Computed values

CoRhIn<sub>2</sub>O<sub>8</sub> (P-1, triclinic) by PBEsol+SOC → DOS within ~0.4 eV of E<sub>F</sub> 0.629 states/eV per atom, maximum local spin moment 0.893 μB, maximum magnitude of the site-projected orbital moment 0.034 μB
Pd<sub>3</sub>CuNi<sub>2</sub>In<sub>6</sub> (R-3, rhombohedral), constrained to the Pd<sub>3</sub>CuAu<sub>2</sub>In<sub>6</sub> lattice by DFT (r2SCAN) → DOS within ~0.4 eV of E<sub>F</sub> 0.433 states/eV per atom
MnCuFe<sub>2</sub>Pt<sub>2</sub>Ni<sub>6</sub> (I4mm, tetragonal) by DFT-PBEsol → DOS within ~0.4 eV of E<sub>F</sub> 1.087 states/eV per atom, spin polarization near E<sub>F</sub> -26.77 %, isotropic shear modulus μ (Hill approximation) 91.47 GPa, VRH Young's modulus 239.9 GPa, frequency of the highest optical mode at Γ in the computed cell 286.5 cm-1, maximum local spin moment 3.328 μB
Pd<sub>5</sub>Sn<sub>7</sub> (I4mm, tetragonal), -1.5% strain applied along the [100] axis by DFT-PBEsol → DOS within ~0.4 eV of E<sub>F</sub> 0.383 states/eV per atom, strain energy per atom 1.500 meV atom⁻¹, uniaxial stress (tension positive) -1.529 GPa